Simulation summary

Formula & Space group & Functional & Remark & Result \\
\hline
As4 Co3 Sn3 & P21/c & r2SCAN+rVV10 & the magnetic order is undecided & largest atomic moment 0.21 μB; magnetisation 0.01 T; size of the spin polarisation at Fermi level 15 %; lead of parallel spins over the best other order 0.0 meV per magnetic atom \\
Ba1 Ga3 La5 & Pnma & r2SCAN & - & density 5.88 g/cm³; energy above competing phases 32 meV/atom; cohesive energy 3.82 eV/atom; states at Fermi level 0.35 per eV per atom \\
CaMgGe2O6 & C2/c & HSE06 & - & calculated least direct gap 5.29 eV \\
Be3 N4 W1 & P63mc & r2SCAN & - & volume 8.9 Å³ per atom \\